NbTaAg6S8 (space group P-4m2) by GGA-PBEsol -> hole mass (harmonic mean over directions) 0.711 m_e
KCdCO3H (space group P-6m2) by vdW-DF-cx (remark: doubtful) -> hole mass (harmonic mean over directions) 4.118 m_e
C10H8N2Te2 (space group P21/c) by LDA (remark: doubtful) -> hole mass (harmonic mean over directions) 3.174 m_e
AlGaIn2Se4 (space group I-4) by GGA-PBEsol -> hole mass (harmonic mean over directions) 0.520 m_e
Ba2SiO4 (space group P21/m), -3.6% biaxial strain in the (100) plane by GGA-PBEsol (remark: doubtful: two programs disagree under PBEsol) -> hole mass (harmonic mean over directions) 6.319 m_e, energy relative to the unstrained cell 13.33 meV/atom
Zn4CoY (space group F-43m), external pressure of 10 GPa by optPBE-vdW (remark: doubtful: the gap is so narrow that the bands may be inverted) -> hole mass (harmonic mean over directions) 0.178 m_e
SrAsH (space group R3m), -1.5% (0001) biaxial strain by r²SCAN -> hole mass (harmonic mean over directions) 0.289 m_e, median energy of the optical transitions 4.600 eV, energy relative to the unstrained cell 2.588 meV/atom, mean in-plane stress, positive in tension -1.190 GPa
Sc2O3 (space group C2/m) by r²SCAN -> hole mass (harmonic mean over directions) 2.471 m_e